Calculated properties

Task: estimate the PBEsol result for K2CdSnS4 (I-42m) (+1% biaxial strain in the (110) plane).
Answer: lowest zone-center optical phonon frequency (negative if imaginary) 65.17 cm-1, ⟨ε$_∞$⟩ 5.094 and n$_∞$ (orientational average) 2.257

Task: estimate the LDA+SOC result for MnCo$_2$Zn$_4$ (R$\bar{3}$m, #166).
Answer: electronic density of states near the Fermi level (within about 0.2 eV) 0.482 states/eV per atom, maximum atom-resolved spin moment 2.930 μ_B and highest atom-resolved orbital moment m$_L$ in absolute value 0.022 μ_B

Q: What does SevenNet-0 (machine-learned potential) give for Ga$_2$Al$_3$O$_8$ (C2/m, #12) (+2% biaxial strain in the (010) plane)?
A: The elastic strain energy is 7.453 meV atom⁻¹ and the half-trace of the in-plane stress tensor (compression negative) is 5.755 GPa.

Task: estimate the r2SCAN result for Y2LuAlO6 (R-3) (+2% biaxial strain in the (10-10) plane).
Answer: lowest zone-center optical phonon frequency (negative if imaginary) 130.2 cm-1, ⟨ε$_∞$⟩ 3.944 and n$_∞$ (orientational average) 1.986

Task: estimate the HSE06 result for LaCu2P2 (P-3m1).
Answer: electronic density of states near the Fermi level (within about 0.2 eV) 0.468 states/eV per atom

Task: estimate the EAM (force field) result for Ta4Au (Fmmm) (-3% biaxial strain in the (010) plane, other dimensions held) (remark: doubtful: it relaxed to a cell whose proportions differ from the given one's by over 8%).
Answer: lowest zone-center optical phonon frequency (negative if imaginary) 20.78 cm-1

Task: estimate the r2SCAN result for CaGa2SiN4 (I-42m).
Answer: calculated minimum direct energy gap 2.601 eV

Task: estimate the PBEsol result for NaCa$_2$BiO (P4/mmm, #123).
Answer: single-crystal elastic constant C13 23.73 GPa, single-crystal elastic constant C33 100.1 GPa, single-crystal elastic constant C44 42.31 GPa, isotropic Poisson ratio (VRH) 0.186, longitudinal acoustic velocity (polycrystalline average) 4.653 km/s and transverse elastic wave velocity in the polycrystal 2.890 km/s